{"formula": "löllingite-type ruthenium diarsenide", "case": "+1.5% [010] uniaxial strain, lateral dimensions fixed", "xc": "r2SCAN", "direction-averaged hole mass m_h (harmonic mean) [m0]": 0.294, "strain energy per atom [meV atom⁻¹]": 4.501, "stress along the uniaxial loading direction (positive for tension) [GPa]": 5.606}
{"formula": "rhombohedral cesium germanium trichloride", "sg": "R3m", "xc": "LDA", "direction-averaged hole mass m_h (harmonic mean) [m0]": 0.067}